DFT results

| Crystal | Case | Theory | Remark | Result |
|---|---|---|---|---|
| one Cl atom filling a single Mo vacancy 2.4 Å beneath the Si-terminated (110) facet of Mo3Si | - | rev-vdW-DF2 | this method missed its lab check on pure metals; metastable, as a structure with a displaced host atom lies over 1 eV lower | E_sub (Cl from HCl(g) − ½H2(g), Mo to Mo(s)) 4.25 eV; solute segregation energy (zero at the corresponding site 4.1 Å deep, negative where this site is more stable) 0.15 eV |
| amorphous Al2O3 surface bearing 7.2 OH groups per nm² | reaction [CH3O3S]* + MoCl5 → Cl* + [CH3O3S]MoCl4 at a full inhibitor layer of methanesulfonic acid (bound by MeSO3H + OH* → CH3SO3* + H2O; 3.6 per nm²), 1.11 nm² supercell, gas pressure 10 Pa | transition-state theory on rev-vdW-DF2//r²SCAN+rVV10 | not checked against measurements; from a constrained structure, not a true saddle; one patch of a glass that a learned potential made; the slab has a lower form; the true top may be higher; with estimated vibrations | Arrhenius activation energy of the surface reaction starting from the adsorbed state at 400 °C 1.24 eV; log10(k/s⁻¹) from the adsorbed state at 400 °C 3.9; log10 of the reaction probability at 400 °C -9.8 |
| the gas-phase reaction MoCl5(OMe) → MoCl5 + OMe | - | a collision-limit estimate on ωB97M-V//PBE0-D3(BJ) | not checked against measurements; unsure, as CCSD(T) disagrees | upper-bound log10 k(p→∞) at 200 °C, with k in s⁻¹ 1.5; upper-bound log10 k(p→∞) at 300 °C, with k in s⁻¹ 4.5; upper-bound log10 k(p→∞) at 400 °C, with k in s⁻¹ 6.6 |
| gaseous PtF⁻ | singlet, anion of: platinum monofluoride | ωB97X-D3(BJ) | - | Pt–F distance 1.925 angstrom |
| CH2C(C)C(CH)CH2* + O* -> CH2C(C)C(C)CH2* + OH* on Ru (10-15) | - | optB88-vdW//rev-vdW-DF2 | the same calculation in rev-vdW-DF2 missed its lab check | energy barrier measured from the isolated adsorbed reactants 1.52 eV |
| gas-phase reaction Nb(tBu)F4 → NbF4 + tBu | - | a collision-limit estimate on ωB97M(2)//PBE0-D3(BJ) | not checked against measurements | upper-bound log10 k(p→∞) at 200 °C, with k in s⁻¹ -3.3; upper-bound log10 k(p→∞) at 300 °C, with k in s⁻¹ 0.6; upper-bound log10 k(p→∞) at 400 °C, with k in s⁻¹ 3.3 |
| densified SiO2 glass | one NO molecule | transition-state theory on r²SCAN+rVV10 | not checked against measurements; the glass is a bond-switching model; the search can miss sites where the gas takes an electron or reacts; uncertain by an order of magnitude or more; a real film may be far more permeable; in some cells a lower path may be missing | log10 of the permeation coefficient in mol/(m·s·Pa) (low-pressure limit, 25 °C, median of 5 cells) -41.7; log10 of the permeation coefficient in mol/(m·s·Pa) (low-pressure limit, 200 °C, median of 5 cells) -32.1; log10 of the permeation coefficient in mol/(m·s·Pa) (low-pressure limit, 400 °C, median of 5 cells) -27.2; log10 of the permeation coefficient in mol/(m·s·Pa) (low-pressure limit, 900 °C, median of 5 cells) -22.1 |
| B-Ta2O5 | Cu atom occupying a Ta lattice site | r²SCAN with HSE06 band edges | less sure for a partly filled d or f shell; the carriers may be the host's own; a charge may not be stable; the host's gap is unsure; this method missed its lab check | ε(4+/3+) − Ev 0.42 eV; Ec − ε(4+/3+) 4.32 eV |
| the reaction AlH2(Me-amd)* → AlH2* + Me-amd* on Al-terminated RuAl(100) | Me-amd: N,N'-dimethylacetamidinate | harmonic transition-state theory on optB88-vdW//rev-vdW-DF2 | the same calculation in rev-vdW-DF2 missed its lab check on barriers; the saddle is mainly another motion than the bond's breaking | log10 kf(200 °C) in s⁻¹ 7.0; log10 kf(300 °C) in s⁻¹ 8.0; log10 kf(400 °C) in s⁻¹ 8.7; common logarithm of the rate constant of the back reaction in s⁻¹ per site, at 300 °C and unit coverages 7.4; log10 of the reaction probability per incident gas molecule at 300 °C 0.0 |
| the reaction SiH2F* → SiH2* + F* on Mo(111) | - | r²SCAN+rVV10//rev-vdW-DF2 | not checked against measurements | reaction energy with each species adsorbed separately -0.08 eV |
| amorphous ternary oxide containing indium and zinc in a mole ratio of 1 to 1 | Zn atom (bonded to 4 O; 3.48 Å from the defect) at an O vacancy holding one H (charge -1; as H on metal; the missing O was bonded to 2 In and 1 Zn; nearest metals In at 1.6 Å, In at 1.8 Å, Zn at 2.3 Å, In at 3.2 Å and In at 3.3 Å) | HSE06 on r²SCAN geometries | such values missed their lab check; a learned potential made the glass; the structure isn't a minimum in HSE06; it may ionize in a larger cell; metals trap two of the electrons, and in HSE06 such forms are almost never as stable as charge +1 | ⁶⁷Zn quadrupole coupling constant (C_Q) -24.1 MHz |
| gas-phase reaction HfCl4 + C6H5OH → Hf(OC6H5)Cl3 + HCl | second reactant: a molecular model of a phenolic hydroxyl; surface modeled: an oxidised carbon mask, or a resist | PBE0-D3(BJ)//ωB97X-D3(BJ) | not checked against measurements | enthalpy barrier at 298 K with respect to the free reactants on the singlet potential energy surface 5.5 kJ/mol |